{"compound": "β-Ga2O3", "space_group": "C2/m", "system": "Co on Ga's site, charge -1, spin 3/2, on the Ga site with 6 O at a mean 2.00 Å, about Cs symmetry, nucleus: Co with 6 O at 2.00 to 2.18 Å, part of the defect and with the most spin", "method": "DD-PBE0 on HSE06 geometries", "remark": "not checked against measurements", "cobalt-59 electric quadrupole coupling constant eQV_zz/h [MHz]": -102}
{"compound": "breaking of the In-P bond in a cluster model of InP, In(OH)2(H2O)-PH2, on reaction with HF in the aqueous phase", "system": "no further explicit waters, etchant at 1 mol/L, a path on which the metal first binds the new group", "method": "r2SCAN-D4/SMD//B3LYP-D4", "remark": "this method missed its lab check; the metal has fewer neighbors than in many solids, so may react far more easily than its film; the metal may hold too few waters; ωB97M-V's barriers on metals are below measured ones", "Gibbs free energy barrier at 25 °C (largest rise from the reactants or any preceding minimum, including off-path minima) [kJ mol⁻¹]": 93.4, "common logarithm of the transition-state theory (TST) rate per bond per second in 1 molar etchant at 25 °C": -3.6}
{"compound": "a-Si3N4 with 4.3 NH2/nm² and 4.3 NH/nm²", "system": "reaction N-H* + Ru(dmpd)2 → N-Ru(dmpd)* + Hdmpd (Ru(dmpd)2 = bis(2,4-dimethylpentadienyl)ruthenium), 1.16 nm² cell, gas at 10 Pa", "method": "transition-state theory on rev-vdW-DF2//r2SCAN+rVV10", "remark": "this method missed its lab check on sticking probabilities; its edge-sharing tetrahedra may be unusually reactive; one patch of a glass that a learned potential made; the slab has a lower form", "Arrhenius activation energy of the reaction from the adsorbed state at 250 °C [eV]": 1.01, "decadic logarithm of the rate coefficient in s⁻¹ for reaction out of the adsorbed state at 250 °C": 2.0, "decadic logarithm of the reverse reaction rate constant, k in s⁻¹, at 250 °C": 9.0, "base-10 logarithm of the reactive sticking coefficient, 250 °C": -10.3}
{"compound": "atomic H adsorbate/Pt(111) system", "method": "rev-vdW-DF2", "remark": "this method missed its lab check", "ΔE_form, H2(g) reference [eV]": -0.46}
{"compound": "solid Zn(C9H16NO)2 (C9H16NO has SMILES CCCCN=C(C)C=C(C)[O-])", "system": "molecular crystal, space group P-1, 2 formula units per primitive cell", "method": "rev-vdW-DF2", "remark": "this method missed its lab check on differences between like compounds; probably too high, as the crystal has no thermal expansion or disorder", "sublimation entropy ΔS_sub at 298 K and 1 bar [J/(mol K)]": 276}
{"compound": "L12 Al3Sc", "space_group": "Pm-3m", "system": "P on Al's site", "method": "DFT-PBEsol", "remark": "not checked against measurements", "Ω_rel [Å^3]": -3.1, "minimum dE_f/dε over defect orientations for biaxial tensile strain in the (001) plane [meV/%]": 6, "maximum dE_f/dε over defect orientations for biaxial tensile strain in the (001) plane [meV/%]": 73, "lowest slope of formation energy vs. tensile strain among defect orientations, uniaxial stress along [100] [meV/%]": -25, "strain sensitivity of the defect formation energy under [100] uniaxial tensile stress, signed maximum over orientations [meV/%]": 30}
{"compound": "gas-phase reaction AsMe2(vinyl) → AsMe2 + vinyl", "method": "a collision-limit estimate on r2SCAN-D4//PBE0-D3(BJ)", "remark": "not checked against measurements", "log₁₀ of the upper-bound high-pressure-limit rate coefficient in s⁻¹ at 200 °C": -12.1, "log₁₀ of the upper-bound high-pressure-limit rate coefficient in s⁻¹ at 300 °C": -6.6, "log₁₀ of the upper-bound high-pressure-limit rate coefficient in s⁻¹ at 400 °C": -2.8}
{"compound": "Ag", "space_group": "Fm-3m, No. 225", "system": "F interstitial defect (F_i)", "method": "LAK + defect scattering theory", "residual resistivity per atomic percent in the dilute limit [μΩ cm per at.%]": 3.29}
{"compound": "the aqueous cleavage of the Si-O bond of Si(OH)3-OSi(OH)3 (a cluster model of SiO2) by OH⁻", "system": "6 further explicit waters, etchant at 1 mol/L, associative path", "method": "LC-ωPBE-D3(BJ)/SMD//B3LYP-D4", "remark": "this method missed its lab check", "G(reactant complex) − G(separated reactants) at 25 °C [kJ mol⁻¹]": -36.2, "ΔG of TS1 for Si-O bond formation at 25 °C with respect to the separate reactants [kJ mol⁻¹]": 24.9, "ΔG of the first intermediate (adduct) vs. separated reactants at 25 °C [kJ mol⁻¹]": 22.0, "ΔG(separated reactants → adduct Int2) at 25 °C [kJ mol⁻¹]": -1.3, "ΔG‡ for Si-O bond cleavage via TS3 measured from the separated reactants at 25 °C [kJ mol⁻¹]": 14.5, "ΔGPC relative to isolated reactants (T = 25 °C) [kJ mol⁻¹]": -22.0}
{"compound": "In-Ga-Zn oxide (amorphous, 1:1:2 metal atomic ratio)", "system": "O atom (bonded to 1 In, 1 Ga and 1 Zn; 3.59 Å from the defect) at an O vacancy (charge 0; the missing O was bonded to 1 In and 2 Zn; nearest metals In at 1.8 Å, Zn at 1.8 Å, Zn at 2.2 Å, Zn at 2.8 Å and In at 3.4 Å)", "method": "HSE06 on r2SCAN geometries", "remark": "such values missed their lab check; a learned potential made the glass", "C_Q(¹⁷O) [MHz]": 4.66}
{"compound": "m-HfO2 (001) slab in vacuum (P21/c, 4 cation layers)", "system": "with 2 × (O replaced by 2 F) on each face per 26 Å² cell", "method": "HSE06 on r2SCAN+rVV10 geometries", "remark": "not checked against measurements; the k-mesh can miss a band edge", "average bulk-based EA of the two surfaces [eV]": 4.70}
{"compound": "In-Ga-Zn oxide (amorphous, 2:2:1 metal atomic ratio)", "system": "O atom (bonded to 1 In and 2 Ga; 2.79 Å from the defect) at interstitial H (charge +1; as a hydroxyl; nearest metals In at 2.3 Å, Ga at 2.6 Å, In at 2.6 Å, In at 2.7 Å and Ga at 2.9 Å)", "method": "DFT (r2SCAN)", "remark": "such values missed their lab check; a learned potential made the glass", "C_Q(¹⁷O) [MHz]": 5.20, "quadrupolar asymmetry parameter ηQ": 0.69}
{"compound": "breaking of the Si-O bond in a cluster model of SiO2, SiF3-OSi(OH)F2, on reaction with H3PO4 in the aqueous phase", "system": "3 further explicit waters, etchant at 1 mol/L, an alternative to the lowest path found, associative path", "method": "PBE0-D3(BJ)/SMD//B3LYP-D4", "remark": "this method missed its lab check; the vibrations don't confirm a saddle", "activation free energy at 25 °C (largest rise from the reactants or any earlier minimum) [kJ mol⁻¹]": 62.7}
{"compound": "amorphous Ga-Zn-O with Ga:Zn = 1:1", "system": "Ga atom (neighbours O at 1.81, 1.81, 1.86 and 1.92 Å; nearest metal Zn at 2.95 Å; 4.54 Å from the defect) at an O vacancy (charge +1; the missing O was bonded to 2 Ga and 1 Zn; nearest metals Ga at 1.7 Å, Ga at 1.9 Å, Zn at 2.6 Å, Zn at 2.8 Å and Ga at 3.3 Å)", "method": "LAK on r2SCAN geometries", "remark": "a learned potential made the glass; it may ionize in a larger cell; this form is never the stable one in HSE06", "site-projected s spin magnetisation (PAW sphere) [electrons]": 0.004, "α minus β p-electron population in the atom's PAW sphere [electrons]": 0.005, "l = 2 spin population in the atom's PAW augmentation sphere [electrons]": 0.001}
{"compound": "third transition state in the aqueous cleavage of the Ge-O bond of GeF3-OSiH3 (a cluster model of SiGe's oxide) by H2O2 (keeping its O-O bond)", "system": "3 further explicit waters, etchant at 1 mol/L, associative path; at this point: H transfer", "method": "ωB97M-V/SMD//B3LYP-D4", "Wiberg bond index of the Ge–O bond to the leaving group": 0.48, "central Ge atomic charge (IAO) [e]": 1.81, "IAO charge q(O) of the leaving atom [e]": -0.89}
{"compound": "HfSiO4", "space_group": "I41/amd", "system": "Bi on Hf's site, in its lowest form at each charge", "method": "hybrid DFT (HSE06)", "remark": "not checked against measurements", "charge-state +1 relaxation volume, Fermi level pinned to the valence band edge [Å^3]": 1.5, "relaxation volume in charge state +1 with the Fermi level at the conduction band minimum [Å^3]": 5.5, "strain derivative of the defect formation energy, dE_f/dε, for biaxial tension in the (001) plane, q = +1, EF at the VBM [meV/%]": -5, "strain sensitivity of the charged-state formation energy at the VBM, q = +1, uniaxial tensile stress along [100], signed per unit tensile strain [meV/%]": -2}
{"compound": "product complex of the gas-phase reaction Si(CH3)2(N(CH3)2)2 + cyclo[NHSiH2NHSiH2] → Si(CH3)2(N(CH3)2)(cyclo[NSiH2NHSiH2]) + HN(CH3)2", "system": "singlet; second reactant: a molecular model of a silazane ring of two Si; surface modeled: silicon nitride", "method": "PBE0-D3(BJ)//ωB97X-D3(BJ)", "remark": "not checked against measurements; a structure keeps a stray imaginary mode", "H_rel (298 K, separated reactants as zero) [kJ mol⁻¹]": -72.9}
{"compound": "the reaction Ru(C2H5)Cp(CO)2* → Ru(C2H5)Cp(CO)* + CO* on Ru(10-11)", "method": "harmonic transition-state theory on r2SCAN+rVV10//rev-vdW-DF2", "remark": "the same calculation in rev-vdW-DF2 missed its lab check on barriers; the saddle is mainly another motion than the bond's breaking", "log₁₀ of the forward rate constant kf (s⁻¹) at 200 °C": 10.8, "log₁₀ of the forward rate constant kf (s⁻¹) at 300 °C": 11.1, "log₁₀ of the forward rate constant kf (s⁻¹) at 400 °C": 11.4, "common logarithm of the reaction probability per molecule striking the surface from the gas at 300 °C": 0.0}
{"compound": "(0001)-oriented α-quartz (SiO2) with 9.7 × 10¹⁴ geminal surface hydroxyls per cm²", "system": "etch step (*O)2SiF2 + H2O(g) + H2O(g) → (*O)SiF2(OH) + *OH + H2O(g) (H2O breaking the Si-O back bond, with a second H2O as the proton's relay), 1.44 nm² cell", "method": "HSE06-D3(BJ)//r2SCAN+rVV10 with a ωB97M-V cluster correction", "remark": "not checked against measurements", "ΔE_ads of the co-adsorbed reactant pair (negative if favorable) [eV]": -1.16, "reaction energy from separated reactants to separated products [eV]": 0.07, "reaction energy before product desorption (relative to isolated reactants) [eV]": -0.52}
{"compound": "In-Ga-Zn oxide (amorphous, 1:2:1 metal atomic ratio)", "system": "Zn atom (neighbours O at 1.96, 2.00 and 2.09 Å; H at 1.64 Å; nearest metal Zn at 2.81 Å; 1.64 Å from the defect) at an O vacancy holding one H (charge 0; as H on metal; the missing O was bonded to 1 In and 2 Zn; nearest metals Zn at 1.8 Å, Zn at 1.8 Å, In at 2.6 Å, Ga at 3.3 Å and Ga at 3.7 Å)", "method": "HSE06 on r2SCAN geometries", "remark": "not checked against measurements; a learned potential made the glass; the isotropic part lacks core polarization; this form is never the stable one in HSE06", "⁶⁷Zn isotropic hf coupling [MHz]": 42.5, "smallest-magnitude principal value of the ⁶⁷Zn hyperfine tensor [MHz]": 40.8, "principal ⁶⁷Zn hyperfine coupling constant of intermediate magnitude [MHz]": 41.0, "⁶⁷Zn hyperfine principal value (largest in magnitude) [MHz]": 45.6}
{"compound": "In-Ga-Zn oxide (amorphous, 2:1:3 metal atomic ratio)", "system": "O atom (bonded to 1 In, 1 Ga and 2 Zn; 3.01 Å from the defect) at an O vacancy (charge +2; the missing O was bonded to 2 In, 1 Ga and 1 Zn; nearest metals In at 2.4 Å, In at 2.5 Å, Zn at 2.6 Å, Ga at 2.8 Å and Zn at 2.9 Å)", "method": "LAK on r2SCAN geometries", "remark": "such values missed their lab check; a learned potential made the glass; the sign means little, as η is near 1", "C_Q(¹⁷O) [MHz]": -1.32}
{"compound": "amorphous In-Ga-Zn oxide (In:Ga:Zn = 2:1:2)", "system": "O atom (bonded to 1 In, 2 Ga and 1 Zn; 3.40 Å from the defect) at an O vacancy holding two H (charge 0; as two H on metals; the missing O was bonded to 2 In, 1 Ga and 1 Zn; nearest metals Zn at 1.9 Å, In at 2.2 Å, Ga at 2.3 Å, In at 2.6 Å and Zn at 3.1 Å)", "method": "HSE06 on r2SCAN geometries", "remark": "such values missed their lab check; a learned potential made the glass; includes a lasting rearrangement of the glass", "C_Q(¹⁷O) [MHz]": -3.58}
{"compound": "LuPdAl", "space_group": "P-62m, No. 189", "system": "r2SCAN structure", "method": "DFT-PBEsol", "Fermi velocity averaged over the Fermi surface [×10⁵ m/s]": 5.18}
{"compound": "InGaZnO4", "space_group": "P2/m", "system": "Al on Ga's site next to interstitial F, Ga and Zn ordered in rows, charge -1, atom: F with 1 Al at 1.82 Å, 2 Zn at 2.00 Å and 2 O at 2.27 Å, part of the defect", "method": "HSE06 ΔSCF on r2SCAN geometries", "remark": "such values missed their lab check, which had only other elements", "F 1s XPS chemical shift vs. F on the O site (q = +1) [eV]": -1.90}